First-principles data

monoclinic ordered Cs0.5K0.5SnAs (Pm); r2SCAN; formation energy per atom: -0.4 eV per atom